According to transition-state theory with Eckart tunneling on CCSD(T)//ωB97X-D3(BJ), the gas-phase oxygen transfer RhCp + N2O → RhOCp + N2 (remark: the same calculation in ωB97M-V missed its lab check on rates; needs a change of spin, so may be far slower; overstated, as the saddle lies below the reactants; its basis overbinds saddles with such heavy atoms, so the barrier is probably too low) has a triplet-channel log₁₀[k∞(100 °C)/(cm³ molecule⁻¹ s⁻¹)] of -9.4, a triplet-channel log₁₀[k∞(200 °C)/(cm³ molecule⁻¹ s⁻¹)] of -9.4, a triplet-channel log₁₀[k∞(300 °C)/(cm³ molecule⁻¹ s⁻¹)] of -9.4 and a triplet-channel log₁₀[k∞(400 °C)/(cm³ molecule⁻¹ s⁻¹)] of -9.4. At the transition-state theory with Eckart tunneling on r2SCAN-D4//ωB97X-D3(BJ) level, the addition reaction WO2Cl2 + SiH2Cl2 → WO(SiH2ClO)Cl3 in the gas phase (remark: not checked against measurements; may be far slower at low pressure) shows a common logarithm of the high-pressure limiting rate coefficient in cm³ molecule⁻¹ s⁻¹ at 100 °C of -21.3, a common logarithm of the high-pressure limiting rate coefficient in cm³ molecule⁻¹ s⁻¹ at 200 °C of -20.1, a common logarithm of the high-pressure limiting rate coefficient in cm³ molecule⁻¹ s⁻¹ at 300 °C of -19.2 and a common logarithm of the high-pressure limiting rate coefficient in cm³ molecule⁻¹ s⁻¹ at 400 °C of -18.6. At the transition-state theory with Eckart tunneling on PW6B95-D3(BJ)//ωB97X-D3(BJ) level, the gas-phase abstraction Rh(acac)(cod) + H → Rh(CH3C(O)CHC(CH2)O)(cod) + H2 (acac: acetylacetonate, cod: 1,5-cyclooctadiene) (remark: not checked against measurements) shows a common logarithm of the high-pressure limiting rate coefficient in cm³ molecule⁻¹ s⁻¹ at 100 °C of -13.3, a common logarithm of the high-pressure limiting rate coefficient in cm³ molecule⁻¹ s⁻¹ at 200 °C of -12.8, a common logarithm of the high-pressure limiting rate coefficient in cm³ molecule⁻¹ s⁻¹ at 300 °C of -12.4 and a common logarithm of the high-pressure limiting rate coefficient in cm³ molecule⁻¹ s⁻¹ at 400 °C of -12.1. According to transition-state theory with Eckart tunneling on ωB97M-V//ωB97X-D3(BJ), the gas-phase reaction Al(CH3)3 + SiH(NH2)3 → AlH(CH3)2 + Si(CH3)(NH2)3 (second reactant: a molecular model of a hydride on nitride; surface modeled: silicon nitride) (remark: not checked against measurements; the pair has a much lower bound form, so the molecule may stay on the site instead; another of the model's groups binds in the highest saddle, which may lie too low) has a common logarithm of the high-pressure limiting rate coefficient in cm³ molecule⁻¹ s⁻¹ at 100 °C of -22.2, a common logarithm of the high-pressure limiting rate coefficient in cm³ molecule⁻¹ s⁻¹ at 200 °C of -20.9, a common logarithm of the high-pressure limiting rate coefficient in cm³ molecule⁻¹ s⁻¹ at 300 °C of -20.1 and a common logarithm of the high-pressure limiting rate coefficient in cm³ molecule⁻¹ s⁻¹ at 400 °C of -19.4. At the transition-state theory with Eckart tunneling on ωB97M-V//ωB97X-D3(BJ) level, the gas-phase reaction Si(CH3)3(OCH3) + Si(O)(OSiH3)3 → Si(CH2)(CH3)2(OCH3) + Si(OH)(OSiH3)3 (second reactant: a molecular model of a non-bridging oxygen, which is an Si-O radical; surface modeled: silica) (remark: not checked against measurements; overstated, as the saddle lies below the reactants) shows a common logarithm of the high-pressure limiting rate coefficient in cm³ molecule⁻¹ s⁻¹ at 100 °C of -15.0, a common logarithm of the high-pressure limiting rate coefficient in cm³ molecule⁻¹ s⁻¹ at 200 °C of -15.5, a common logarithm of the high-pressure limiting rate coefficient in cm³ molecule⁻¹ s⁻¹ at 300 °C of -15.9 and a common logarithm of the high-pressure limiting rate coefficient in cm³ molecule⁻¹ s⁻¹ at 400 °C of -16.0. According to transition-state theory with Eckart tunneling on r2SCAN-D4//ωB97X-D3(BJ), Al(C2H5)3 + Si2H6 → Al(C2H5)2(SiH3) + SiH3CH2CH3 (silylation, gas phase) (remark: not checked against measurements) has a common logarithm of the high-pressure limiting rate coefficient in cm³ molecule⁻¹ s⁻¹ at 100 °C of -30.1, a common logarithm of the high-pressure limiting rate coefficient in cm³ molecule⁻¹ s⁻¹ at 200 °C of -26.9, a common logarithm of the high-pressure limiting rate coefficient in cm³ molecule⁻¹ s⁻¹ at 300 °C of -24.8 and a common logarithm of the high-pressure limiting rate coefficient in cm³ molecule⁻¹ s⁻¹ at 400 °C of -23.3. At the transition-state theory with Eckart tunneling on PW6B95-D3(BJ)//ωB97X-D3(BJ) level, the gas-phase protolysis Rh(acac)(cod) + HCl → Rh(cod)Cl + Hacac (Hacac: acetylacetone (enol), acac: acetylacetonate, cod: 1,5-cyclooctadiene) (remark: the same calculation in ωB97M-V missed its lab check on rates) shows a common logarithm of the high-pressure limiting rate coefficient in cm³ molecule⁻¹ s⁻¹ at 100 °C of -17.1, a common logarithm of the high-pressure limiting rate coefficient in cm³ molecule⁻¹ s⁻¹ at 200 °C of -16.3, a common logarithm of the high-pressure limiting rate coefficient in cm³ molecule⁻¹ s⁻¹ at 300 °C of -15.7 and a common logarithm of the high-pressure limiting rate coefficient in cm³ molecule⁻¹ s⁻¹ at 400 °C of -15.3. According to transition-state theory with Eckart tunneling on PW6B95-D3(BJ)//ωB97X-D3(BJ), the gas-phase oxidative addition of HCl to IrCl3 to form IrHCl4 (remark: the same calculation in ωB97M-V missed its lab check on rates; may be far slower at low pressure; strong spin-orbit coupling is left out) has a common logarithm of the high-pressure limiting rate coefficient in cm³ molecule⁻¹ s⁻¹ at 100 °C of -13.5, a common logarithm of the high-pressure limiting rate coefficient in cm³ molecule⁻¹ s⁻¹ at 200 °C of -13.4, a common logarithm of the high-pressure limiting rate coefficient in cm³ molecule⁻¹ s⁻¹ at 300 °C of -13.4 and a common logarithm of the high-pressure limiting rate coefficient in cm³ molecule⁻¹ s⁻¹ at 400 °C of -13.3. According to transition-state theory with Eckart tunneling on PBE0-D3(BJ)//ωB97X-D3(BJ), the gas-phase abstraction Ni(tmeda)Cl2 + CH3 → Ni(CH3N(CH2)CH2CH2N(CH3)CH3)Cl2 + CH4 (tmeda: tetramethylethylenediamine) (remark: not checked against measurements; spin-contaminated) has a common logarithm of the high-pressure limiting rate coefficient in cm³ molecule⁻¹ s⁻¹ at 100 °C of -26.4, a common logarithm of the high-pressure limiting rate coefficient in cm³ molecule⁻¹ s⁻¹ at 200 °C of -24.0, a common logarithm of the high-pressure limiting rate coefficient in cm³ molecule⁻¹ s⁻¹ at 300 °C of -22.3 and a common logarithm of the high-pressure limiting rate coefficient in cm³ molecule⁻¹ s⁻¹ at 400 °C of -21.1. According to transition-state theory with Eckart tunneling on CCSD(T)//ωB97X-D3(BJ), the gas-phase oxidative addition IrCp(CO) + H2O → IrHCp(OH)(CO) (remark: the same calculation in ωB97M-V missed its lab check on rates; needs a change of spin, so may be far slower; overstated, as the saddle lies below the reactants; may be far slower at low pressure; strong spin-orbit coupling is left out; its basis overbinds saddles with such heavy atoms, so the barrier is probably too low) has a base-10 logarithm of the bimolecular rate constant in cm³ molecule⁻¹ s⁻¹ for the singlet path at 100 °C in the high-pressure limit of -9.5, a base-10 logarithm of the bimolecular rate constant in cm³ molecule⁻¹ s⁻¹ for the singlet path at 200 °C in the high-pressure limit of -10.2, a base-10 logarithm of the bimolecular rate constant in cm³ molecule⁻¹ s⁻¹ for the singlet path at 300 °C in the high-pressure limit of -10.8 and a base-10 logarithm of the bimolecular rate constant in cm³ molecule⁻¹ s⁻¹ for the singlet path at 400 °C in the high-pressure limit of -11.2. At the transition-state theory with Eckart tunneling on ωB97M-V//ωB97X-D3(BJ) level, the gas-phase reaction SiCl(CH3)3 + C6H5OH → Si(CH3)3(OC6H5) + HCl (second reactant: a molecular model of a phenolic hydroxyl; surface modeled: an oxidised carbon mask, or a resist) (remark: not checked against measurements) shows a common logarithm of the high-pressure limiting rate coefficient in cm³ molecule⁻¹ s⁻¹ at 100 °C of -30.6, a common logarithm of the high-pressure limiting rate coefficient in cm³ molecule⁻¹ s⁻¹ at 200 °C of -27.5, a common logarithm of the high-pressure limiting rate coefficient in cm³ molecule⁻¹ s⁻¹ at 300 °C of -25.4 and a common logarithm of the high-pressure limiting rate coefficient in cm³ molecule⁻¹ s⁻¹ at 400 °C of -24.0. According to transition-state theory with Eckart tunneling on PBE0-D3(BJ)//ωB97X-D3(BJ), the gas-phase reaction Hf(CH3O)(MeCp)2(CH3) + Si(NH2)4 → Hf(NHSi(NH2)3)(CH3O)(MeCp)(CH3) + MeCpH (second reactant: a molecular model of an amino group; surface modeled: silicon nitride; MeCpH: 1-methylcyclopentadiene) (remark: not checked against measurements; another of the model's groups binds in the highest saddle, which may lie too low) has a common logarithm of the high-pressure limiting rate coefficient in cm³ molecule⁻¹ s⁻¹ at 100 °C of -26.2, a common logarithm of the high-pressure limiting rate coefficient in cm³ molecule⁻¹ s⁻¹ at 200 °C of -24.3, a common logarithm of the high-pressure limiting rate coefficient in cm³ molecule⁻¹ s⁻¹ at 300 °C of -23.0 and a common logarithm of the high-pressure limiting rate coefficient in cm³ molecule⁻¹ s⁻¹ at 400 °C of -22.0. According to transition-state theory with Eckart tunneling on r2SCAN-D4//ωB97X-D3(BJ), the gas-phase silylation WH2Cp2 + SiH4 → WH2(SiH3)Cp + CpH (remark: not checked against measurements; in ωB97M-V at 300 °C it's limited by the products' separation, so only an upper bound; a ground state's spin is unsure; needs a change of spin, so may be far slower; strong spin-orbit coupling is left out) has a base-10 logarithm of the bimolecular rate constant in cm³ molecule⁻¹ s⁻¹ for the singlet path at 100 °C in the high-pressure limit of -46.3, a base-10 logarithm of the bimolecular rate constant in cm³ molecule⁻¹ s⁻¹ for the singlet path at 200 °C in the high-pressure limit of -37.5, a base-10 logarithm of the bimolecular rate constant in cm³ molecule⁻¹ s⁻¹ for the singlet path at 300 °C in the high-pressure limit of -31.8 and a base-10 logarithm of the bimolecular rate constant in cm³ molecule⁻¹ s⁻¹ for the singlet path at 400 °C in the high-pressure limit of -27.8. According to transition-state theory with Eckart tunneling on CCSD(T)//ωB97X-D3(BJ), the gas-phase oxidative addition of NH3 to Ru(CO)3 to form RuH(NH2)(CO)3 (remark: the same calculation in ωB97M-V missed its lab check on rates; overstated, as the saddle lies below the reactants; may be far slower at low pressure; its basis overbinds saddles with such heavy atoms, so the barrier is probably too low) has a common logarithm of the high-pressure limiting rate coefficient in cm³ molecule⁻¹ s⁻¹ at 100 °C of -9.5, a common logarithm of the high-pressure limiting rate coefficient in cm³ molecule⁻¹ s⁻¹ at 200 °C of -10.2, a common logarithm of the high-pressure limiting rate coefficient in cm³ molecule⁻¹ s⁻¹ at 300 °C of -10.8 and a common logarithm of the high-pressure limiting rate coefficient in cm³ molecule⁻¹ s⁻¹ at 400 °C of -11.2. At the transition-state theory with Eckart tunneling on ωB97M-V//ωB97X-D3(BJ) level, the gas-phase abstraction Cu(iPr-amd) + OH → Cu(CH3CH(CH3)NC(CH2)NCH(CH3)CH3) + H2O (iPr-amd: N,N'-diisopropylacetamidinate) (remark: not checked against measurements; overstated, as the saddle lies below the reactants; the pair may be trapped as a complex) shows a common logarithm of the high-pressure limiting rate coefficient in cm³ molecule⁻¹ s⁻¹ at 100 °C of -9.3, a common logarithm of the high-pressure limiting rate coefficient in cm³ molecule⁻¹ s⁻¹ at 200 °C of -9.3, a common logarithm of the high-pressure limiting rate coefficient in cm³ molecule⁻¹ s⁻¹ at 300 °C of -9.7 and a common logarithm of the high-pressure limiting rate coefficient in cm³ molecule⁻¹ s⁻¹ at 400 °C of -10.1. According to transition-state theory with Eckart tunneling on CCSD(T)//ωB97X-D3(BJ), the gas-phase ligand exchange SiCl(CH3)3 + AlH3 → SiH(CH3)3 + AlH2Cl (remark: not checked against measurements) has a common logarithm of the high-pressure limiting rate coefficient in cm³ molecule⁻¹ s⁻¹ at 100 °C of -16.0, a common logarithm of the high-pressure limiting rate coefficient in cm³ molecule⁻¹ s⁻¹ at 200 °C of -15.5, a common logarithm of the high-pressure limiting rate coefficient in cm³ molecule⁻¹ s⁻¹ at 300 °C of -15.2 and a common logarithm of the high-pressure limiting rate coefficient in cm³ molecule⁻¹ s⁻¹ at 400 °C of -14.9. According to transition-state theory with Eckart tunneling on PBE0-D3(BJ)//ωB97X-D3(BJ), the gas-phase reaction SiCl3(CH2CH2CH3) + Si(NH2)(OSiH3)3 → SiCl2(NH2)(CH2CH2CH3) + SiCl(OSiH3)3 (second reactant: a molecular model of an amino group on oxide; surface modeled: silicon oxynitride) (remark: not checked against measurements; another path may be far faster) has a common logarithm of the high-pressure limiting rate coefficient in cm³ molecule⁻¹ s⁻¹ at 100 °C of -25.1, a common logarithm of the high-pressure limiting rate coefficient in cm³ molecule⁻¹ s⁻¹ at 200 °C of -23.8, a common logarithm of the high-pressure limiting rate coefficient in cm³ molecule⁻¹ s⁻¹ at 300 °C of -22.8 and a common logarithm of the high-pressure limiting rate coefficient in cm³ molecule⁻¹ s⁻¹ at 400 °C of -22.2. At the transition-state theory with Eckart tunneling on CCSD(T)//ωB97X-D3(BJ) level, the ligand redistribution ZrF4(g) + SiH2Cl2(g) → ZrClF3(g) + SiH2ClF(g) (remark: not checked against measurements; its basis overbinds saddles with such heavy atoms, so the barrier is probably too low) shows a common logarithm of the high-pressure limiting rate coefficient in cm³ molecule⁻¹ s⁻¹ at 100 °C of -18.9, a common logarithm of the high-pressure limiting rate coefficient in cm³ molecule⁻¹ s⁻¹ at 200 °C of -18.0, a common logarithm of the high-pressure limiting rate coefficient in cm³ molecule⁻¹ s⁻¹ at 300 °C of -17.3 and a common logarithm of the high-pressure limiting rate coefficient in cm³ molecule⁻¹ s⁻¹ at 400 °C of -16.8. According to transition-state theory with Eckart tunneling on PW6B95-D3(BJ)//ωB97X-D3(BJ), the gas-phase abstraction SiH2I2 + Cl → SiHI2 + HCl (remark: a lower saddle may exist; overstated, as the saddle lies below the reactants) has a common logarithm of the high-pressure limiting rate coefficient in cm³ molecule⁻¹ s⁻¹ at 100 °C of -10.3, a common logarithm of the high-pressure limiting rate coefficient in cm³ molecule⁻¹ s⁻¹ at 200 °C of -10.5, a common logarithm of the high-pressure limiting rate coefficient in cm³ molecule⁻¹ s⁻¹ at 300 °C of -10.6 and a common logarithm of the high-pressure limiting rate coefficient in cm³ molecule⁻¹ s⁻¹ at 400 °C of -10.7. At the transition-state theory with Eckart tunneling on r2SCAN-D4//ωB97X-D3(BJ) level, the gas-phase reaction Si(CH3)2(N(CH3)2)2 + SiCl(OSiH3)3 → SiCl(CH3)2(N(CH3)2) + Si(OSiH3)3(N(CH3)2) (second reactant: a molecular model of a chloride; surface modeled: silica) (remark: not checked against measurements; part of the path wasn't followed, so the barrier may be higher) shows a common logarithm of the high-pressure limiting rate coefficient in cm³ molecule⁻¹ s⁻¹ at 100 °C of -32.2, a common logarithm of the high-pressure limiting rate coefficient in cm³ molecule⁻¹ s⁻¹ at 200 °C of -29.2, a common logarithm of the high-pressure limiting rate coefficient in cm³ molecule⁻¹ s⁻¹ at 300 °C of -27.3 and a common logarithm of the high-pressure limiting rate coefficient in cm³ molecule⁻¹ s⁻¹ at 400 °C of -25.8. At the transition-state theory with Eckart tunneling on PBE0-D3(BJ)//ωB97X-D3(BJ) level, the protonolysis reaction PtCl2(CO)2 + CH3CH(CH3)OH → Pt(CH3CH(CH3)O)Cl(CO)2 + HCl in the gas phase (remark: the same calculation in ωB97M-V missed its lab check on rates) shows a common logarithm of the high-pressure limiting rate coefficient in cm³ molecule⁻¹ s⁻¹ at 100 °C of -28.4, a common logarithm of the high-pressure limiting rate coefficient in cm³ molecule⁻¹ s⁻¹ at 200 °C of -25.7, a common logarithm of the high-pressure limiting rate coefficient in cm³ molecule⁻¹ s⁻¹ at 300 °C of -24.0 and a common logarithm of the high-pressure limiting rate coefficient in cm³ molecule⁻¹ s⁻¹ at 400 °C of -22.8. According to transition-state theory with Eckart tunneling on PBE0-D3(BJ)//ωB97X-D3(BJ), the ligand redistribution WBr5(g) + Si2H6(g) → WHBr4(g) + SiH3SiH2Br(g) (remark: not checked against measurements; strong spin-orbit coupling is left out) has a common logarithm of the high-pressure limiting rate coefficient in cm³ molecule⁻¹ s⁻¹ at 100 °C of -20.6, a common logarithm of the high-pressure limiting rate coefficient in cm³ molecule⁻¹ s⁻¹ at 200 °C of -19.4, a common logarithm of the high-pressure limiting rate coefficient in cm³ molecule⁻¹ s⁻¹ at 300 °C of -18.7 and a common logarithm of the high-pressure limiting rate coefficient in cm³ molecule⁻¹ s⁻¹ at 400 °C of -18.1. According to transition-state theory with Eckart tunneling on PBE0-D3(BJ)//ωB97X-D3(BJ), the gas-phase reaction Hf(N(CH3)2)3Cp + SiH3OH → Hf(N(CH3)2)3(OSiH3) + CpH (second reactant: a molecular model of a lone silanol, in its smallest model; surface modeled: silica) (remark: not checked against measurements) has a common logarithm of the high-pressure limiting rate coefficient in cm³ molecule⁻¹ s⁻¹ at 100 °C of -20.7, a common logarithm of the high-pressure limiting rate coefficient in cm³ molecule⁻¹ s⁻¹ at 200 °C of -19.7, a common logarithm of the high-pressure limiting rate coefficient in cm³ molecule⁻¹ s⁻¹ at 300 °C of -18.9 and a common logarithm of the high-pressure limiting rate coefficient in cm³ molecule⁻¹ s⁻¹ at 400 °C of -18.3. At the transition-state theory with Eckart tunneling on CCSD(T)//ωB97X-D3(BJ) level, the gas-phase abstraction Zn(CH3)2 + OH → Zn(CH2)(CH3) + H2O (remark: this method's rates of abstraction were about tenfold off measurements; overstated, as the saddle lies below the reactants; its basis overbinds saddles with such heavy atoms, so the barrier is probably too low) shows a common logarithm of the high-pressure limiting rate coefficient in cm³ molecule⁻¹ s⁻¹ at 100 °C of -9.5, a common logarithm of the high-pressure limiting rate coefficient in cm³ molecule⁻¹ s⁻¹ at 200 °C of -9.8, a common logarithm of the high-pressure limiting rate coefficient in cm³ molecule⁻¹ s⁻¹ at 300 °C of -10.1 and a common logarithm of the high-pressure limiting rate coefficient in cm³ molecule⁻¹ s⁻¹ at 400 °C of -10.2. At the transition-state theory with Eckart tunneling on PW6B95-D3(BJ)//ωB97X-D3(BJ) (ωB97X-V for some structures) level, the gas-phase reaction Ru(cymene) + Si(OH)(NH2)3 → RuH(OSi(NH2)3)(cymene) (second reactant: a molecular model of a silanol on nitride; surface modeled: silicon nitride; cymene: p-cymene) (remark: not checked against measurements; another of the model's groups binds in the highest saddle, which may lie too low; needs a change of spin, so may be far slower; overstated, as the saddle lies below the reactants) shows a base-10 logarithm of the bimolecular rate constant in cm³ molecule⁻¹ s⁻¹ for the singlet path at 100 °C in the high-pressure limit of -9.6, a base-10 logarithm of the bimolecular rate constant in cm³ molecule⁻¹ s⁻¹ for the singlet path at 200 °C in the high-pressure limit of -9.6, a base-10 logarithm of the bimolecular rate constant in cm³ molecule⁻¹ s⁻¹ for the singlet path at 300 °C in the high-pressure limit of -10.5 and a base-10 logarithm of the bimolecular rate constant in cm³ molecule⁻¹ s⁻¹ for the singlet path at 400 °C in the high-pressure limit of -11.5. At the transition-state theory with Eckart tunneling on r2SCAN-D4//ωB97X-D3(BJ) level, the ligand redistribution TaI5(g) + Al(C2H5)3(g) → Ta(C2H5)I4(g) + Al(C2H5)2I(g) (remark: not checked against measurements; overstated, as the saddle lies below the reactants) shows a common logarithm of the high-pressure limiting rate coefficient in cm³ molecule⁻¹ s⁻¹ at 100 °C of -14.1, a common logarithm of the high-pressure limiting rate coefficient in cm³ molecule⁻¹ s⁻¹ at 200 °C of -14.6, a common logarithm of the high-pressure limiting rate coefficient in cm³ molecule⁻¹ s⁻¹ at 300 °C of -14.9 and a common logarithm of the high-pressure limiting rate coefficient in cm³ molecule⁻¹ s⁻¹ at 400 °C of -15.1. At the transition-state theory with Eckart tunneling on r2SCAN-D4//ωB97X-D3(BJ) level, the gas-phase abstraction SiH2Cl2 + NH2 → SiHCl2 + NH3 shows a common logarithm of the high-pressure limiting rate coefficient in cm³ molecule⁻¹ s⁻¹ at 100 °C of -12.5, a common logarithm of the high-pressure limiting rate coefficient in cm³ molecule⁻¹ s⁻¹ at 200 °C of -12.5, a common logarithm of the high-pressure limiting rate coefficient in cm³ molecule⁻¹ s⁻¹ at 300 °C of -12.5 and a common logarithm of the high-pressure limiting rate coefficient in cm³ molecule⁻¹ s⁻¹ at 400 °C of -12.4. At the transition-state theory with Eckart tunneling on ωB97M-V//ωB97X-D3(BJ) level, the gas-phase reaction HfCl4 + SiH3NHSiH3 → Hf(N(SiH3)2)Cl3 + HCl (second reactant: a molecular model of an imide bridge; surface modeled: silicon nitride) (remark: not checked against measurements; another of the model's groups binds in the highest saddle, which may lie too low) shows a common logarithm of the high-pressure limiting rate coefficient in cm³ molecule⁻¹ s⁻¹ at 100 °C of -24.1, a common logarithm of the high-pressure limiting rate coefficient in cm³ molecule⁻¹ s⁻¹ at 200 °C of -22.2, a common logarithm of the high-pressure limiting rate coefficient in cm³ molecule⁻¹ s⁻¹ at 300 °C of -20.9 and a common logarithm of the high-pressure limiting rate coefficient in cm³ molecule⁻¹ s⁻¹ at 400 °C of -19.9. At the transition-state theory with Eckart tunneling on r2SCAN-D4//ωB97X-D3(BJ) level, the gas-phase protolysis Pt(MeCp)(CH3)3 + HCOOH → Pt(HCOO)(CH3)3 + MeCpH (MeCpH: 1-methylcyclopentadiene) (remark: the same calculation in ωB97M-V missed its lab check on rates) shows a common logarithm of the high-pressure limiting rate coefficient in cm³ molecule⁻¹ s⁻¹ at 100 °C of -20.9, a common logarithm of the high-pressure limiting rate coefficient in cm³ molecule⁻¹ s⁻¹ at 200 °C of -19.8, a common logarithm of the high-pressure limiting rate coefficient in cm³ molecule⁻¹ s⁻¹ at 300 °C of -19.0 and a common logarithm of the high-pressure limiting rate coefficient in cm³ molecule⁻¹ s⁻¹ at 400 °C of -18.3. At the transition-state theory with Eckart tunneling on PBE0-D3(BJ)//ωB97X-D3(BJ) level, the gas-phase abstraction TiCpCl3 + H → TiCpCl2 + HCl (remark: not checked against measurements) shows a common logarithm of the high-pressure limiting rate coefficient in cm³ molecule⁻¹ s⁻¹ at 100 °C of -12.7, a common logarithm of the high-pressure limiting rate coefficient in cm³ molecule⁻¹ s⁻¹ at 200 °C of -12.3, a common logarithm of the high-pressure limiting rate coefficient in cm³ molecule⁻¹ s⁻¹ at 300 °C of -12.1 and a common logarithm of the high-pressure limiting rate coefficient in cm³ molecule⁻¹ s⁻¹ at 400 °C of -11.8. According to transition-state theory with Eckart tunneling on CCSD(T)//ωB97X-D3(BJ), the gas-phase oxygen atom transfer (OAT) reaction of MoO2Br2 with CO forming MoOBr2 and CO2 (remark: the same calculation in ωB97M-V missed its lab check on rates; needs a change of spin, so may be far slower; its basis overbinds saddles with such heavy atoms, so the barrier is probably too low) has a base-10 logarithm of the bimolecular rate constant in cm³ molecule⁻¹ s⁻¹ for the singlet path at 100 °C in the high-pressure limit of -33.0, a base-10 logarithm of the bimolecular rate constant in cm³ molecule⁻¹ s⁻¹ for the singlet path at 200 °C in the high-pressure limit of -28.9, a base-10 logarithm of the bimolecular rate constant in cm³ molecule⁻¹ s⁻¹ for the singlet path at 300 °C in the high-pressure limit of -26.2 and a base-10 logarithm of the bimolecular rate constant in cm³ molecule⁻¹ s⁻¹ for the singlet path at 400 °C in the high-pressure limit of -24.3. According to transition-state theory with Eckart tunneling on PW6B95-D3(BJ)//ωB97X-D3(BJ), H + Al(CH3)2Cl → HCl + Al(CH3)2 (abstraction, gas phase) has a common logarithm of the high-pressure limiting rate coefficient in cm³ molecule⁻¹ s⁻¹ at 100 °C of -20.5, a common logarithm of the high-pressure limiting rate coefficient in cm³ molecule⁻¹ s⁻¹ at 200 °C of -18.4, a common logarithm of the high-pressure limiting rate coefficient in cm³ molecule⁻¹ s⁻¹ at 300 °C of -17.0 and a common logarithm of the high-pressure limiting rate coefficient in cm³ molecule⁻¹ s⁻¹ at 400 °C of -16.1.